Task: estimate the RPBE//rev-vdW-DF2 result for the reaction IrH(PF3)4(g) + 5/2 [AlI3]2(g) + 13 H2(g) → IrAl(s) + 4 AlF3(g) + 4 PH3(g) + 15 HI(g) (remark: this method missed its lab check, putting depositions too far uphill).
Answer: electronic reaction energy 4.87 eV, reaction free energy with each gas at 1 bar (200 °C) -1.46 eV, reaction free energy with each gas at 1 bar (300 °C) -2.66 eV and reaction free energy with each gas at 1 bar (400 °C) -3.81 eV

Task: estimate the rev-vdW-DF2 result for the reaction Co(EtCp)2(g) + 2 SiH4(g) → CoSi2(s) + 2 cyclo[C(CHCH3)CHCHCHCH](g) + 5 H2(g) (remark: this method missed its lab check, putting depositions too far uphill).
Answer: electronic reaction energy 0.23 eV, reaction free energy with each gas at 1 bar (200 °C) -2.56 eV, reaction free energy with each gas at 1 bar (300 °C) -3.05 eV and reaction free energy with each gas at 1 bar (400 °C) -3.56 eV

Task: estimate the optB88-vdW//rev-vdW-DF2 result for the reaction Rh(EtCp)(chd)(g) + 13 O2(g) → Rh(s) + 13 CO2(g) + 17/2 H2(g) (chd: 1,3-cyclohexadiene) (remark: this method missed its lab check, putting depositions too far uphill).
Answer: electronic reaction energy -51.39 eV, reaction free energy with each gas at 1 bar (200 °C) -56.64 eV, reaction free energy with each gas at 1 bar (300 °C) -57.49 eV and reaction free energy with each gas at 1 bar (400 °C) -58.37 eV

Q: What does rev-vdW-DF2 give for the reaction 2 CoCp(CO)2(g) + 5 Al(CH3)3(g) + 15/2 H2(g) → Co2Al5(s) + 2 CH3CHCH2(g) + 2 C2H4(g) + 4 CO(g) + 10 CH3(g) + 5 CH4(g) (remark: this method missed its lab check, putting depositions too far uphill)?
A: The electronic reaction energy is 13.20 eV, the reaction free energy with each gas at 1 bar (200 °C) is 7.81 eV, the reaction free energy with each gas at 1 bar (300 °C) is 6.65 eV and the reaction free energy with each gas at 1 bar (400 °C) is 5.54 eV.

Task: estimate the r²SCAN+rVV10//rev-vdW-DF2 result for the reaction 3 MoI4(g) + 7 SiHCl3(g) + H2(g) → Mo3Si(s) + 6 SiCl2I2(g) + 9 HCl(g) (remark: this method missed its lab check, putting depositions too far uphill).
Answer: electronic reaction energy 2.35 eV, reaction free energy with each gas at 1 bar (200 °C) 0.06 eV, reaction free energy with each gas at 1 bar (300 °C) -0.40 eV and reaction free energy with each gas at 1 bar (400 °C) -0.85 eV

Q: What does optB88-vdW//rev-vdW-DF2 give for the reaction [Al(N(CH3)2)3]2(g) + 1/2 [RhCl3]2(g) → RhAl(s) + AlCl3(g) + 6 CH3NCH2(g) + 3 H2(g) (remark: this method missed its lab check, putting depositions too far uphill)?
A: The electronic reaction energy is 4.14 eV, the reaction free energy with each gas at 1 bar (200 °C) is -3.24 eV, the reaction free energy with each gas at 1 bar (300 °C) is -4.54 eV and the reaction free energy with each gas at 1 bar (400 °C) is -5.84 eV.

Task: estimate the r²SCAN+rVV10//rev-vdW-DF2 result for the reaction Ta((CH3)3CN)(N(CH3)2)3(g) + 2 SiH3CH3(g) → TaSi2(s) + CH3C(CH2)CH3(g) + 1/3 CH3CHCH2(g) + 3 CH3NCH2(g) + HCN(g) + 13/2 H2(g) (remark: this method missed its lab check, putting depositions too far uphill).
Answer: electronic reaction energy 7.62 eV, reaction free energy with each gas at 1 bar (200 °C) 0.90 eV, reaction free energy with each gas at 1 bar (300 °C) -0.27 eV and reaction free energy with each gas at 1 bar (400 °C) -1.44 eV

Task: estimate the r²SCAN+rVV10//rev-vdW-DF2 result for the reaction Ru(Me-amd)2(CO)2(g) + 10 H2O(g) → Ru(s) + 6 CO2(g) + 4 HCN(g) + 17 H2(g) (Me-amd: N,N'-dimethylacetamidinate) (remark: this method missed its lab check, putting depositions too far uphill).
Answer: electronic reaction energy 13.37 eV, reaction free energy with each gas at 1 bar (200 °C) 0.72 eV, reaction free energy with each gas at 1 bar (300 °C) -1.19 eV and reaction free energy with each gas at 1 bar (400 °C) -3.14 eV

Q: What does optB88-vdW//rev-vdW-DF2 give for the reaction CoCl2(g) + H2O(g) → Co(s) + 1/2 O2(g) + 2 HCl(g) (remark: this method missed its lab check, putting depositions too far uphill)?
A: The electronic reaction energy is 1.11 eV, the reaction free energy with each gas at 1 bar (200 °C) is 0.84 eV, the reaction free energy with each gas at 1 bar (300 °C) is 0.81 eV and the reaction free energy with each gas at 1 bar (400 °C) is 0.79 eV.

Task: estimate the rev-vdW-DF2 result for the reaction Ni(EtCp)2(g) + 2 SiH3CH3(g) → NiSi2(s) + 2 cyclo[C(CCH2)CHCHCHCH](g) + 6 H2(g) + 2 CH3(g) (remark: this method missed its lab check, putting depositions too far uphill).
Answer: electronic reaction energy 8.24 eV, reaction free energy with each gas at 1 bar (200 °C) 2.80 eV, reaction free energy with each gas at 1 bar (300 °C) 1.90 eV and reaction free energy with each gas at 1 bar (400 °C) 0.98 eV

Task: estimate the optB88-vdW//rev-vdW-DF2 result for the reaction Cu(dmap)2(g) + 4 [AlH(CH3)2]2(g) → CuAl2(s) + 2 Al(dmap)(CH3)2(g) + 4 Al(CH3)3(g) + 4 H2(g) (dmap: 1-dimethylamino-2-propoxide) (remark: this method missed its lab check, putting depositions too far uphill).
Answer: electronic reaction energy -2.30 eV, reaction free energy with each gas at 1 bar (200 °C) -5.72 eV, reaction free energy with each gas at 1 bar (300 °C) -6.37 eV and reaction free energy with each gas at 1 bar (400 °C) -7.04 eV

Q: What does RPBE//rev-vdW-DF2 give for the reaction TiBr4(g) + 1/2 Si2Cl6(g) + 7/2 H2(g) → TiSi(s) + 4 HBr(g) + 3 HCl(g) (remark: this method missed its lab check, putting depositions too far uphill)?
A: The electronic reaction energy is 5.28 eV, the reaction free energy with each gas at 1 bar (200 °C) is 3.81 eV, the reaction free energy with each gas at 1 bar (300 °C) is 3.52 eV and the reaction free energy with each gas at 1 bar (400 °C) is 3.24 eV.